Calculated properties

Q: What does DFT-HSE06 give for ScPd2In2 (space group P-3m1)?
A: The volume is 20.0 Å³/atom.

Q: What does DFT-HSE06 give for CaMnSe2O8 (space group C2/m, no. 12) (remark: without LO-TO splitting)?
A: The highest zone-center phonon is 976 cm-1.

Q: What does SevenNet-0 (machine-learned potential) give for PdCu2Sn4 (space group R-3m, no. 166)?
A: The bulk modulus is 71 GPa.

Q: What does DFT-PBEsol give for Na2HgSiS2Se2 (space group C2)?
A: The volume is 23.2 Å³/atom.

Task: estimate the PET-OMat-S+D3(BJ) (machine-learned potential) result for Sb3InSe2S2Te2 (space group Cm, no. 8).
Answer: lowest optical phonon at the zone centre (negative if imaginary) 36.20 cm⁻¹

Q: What does DFT-PBEsol give for LiHgBiF6 (space group P3, no. 143) (uniaxial ε_[0001] = +1%, ε⊥ = 0)?
A: The energy relative to the unstrained cell is 0.473 meV/atom and the uniaxial stress, positive in tension is 1.200 GPa.

Q: What does r²SCAN+D3(BJ)-ATM give for CaF2 (space group Pnma)?
A: The mean electronic relative permittivity is 2.330 and the long-wavelength refractive index (mean over directions) is 1.526.
In the lab, CaF2 (Fm-3m) shows an electronic permittivity of 2.06 and a refractive index of 1.4 (at 4000 nm).

Q: What does DFT-r2SCAN give for Pb4CdSe5 (space group I4/m)?
A: The volume is 28.2 Å³/atom.

Task: estimate the mTASK result for cinnabar (HgS) (under biaxial strain of +1.6% in the (11-20) plane).
Answer: calculated band gap 2.56 eV
As measured, unstrained HgS (P3121) has a band gap of 2.1 eV (red form).

Q: What does OFR2 give for MgIn2SnO6 (space group R3) (-0.5% uniaxial strain along [1-100])?
A: The calculated band gap is 1.94 eV.

Q: What does DSH give for Rb3Tl2InO6 (space group C2/m, no. 12)?
A: The calculated band gap is 3.39 eV.

Q: What does DFT-HSE06 give for Hf2ZrAg (space group P4/mmm, no. 123)?
A: The volume is 21.4 Å³/atom.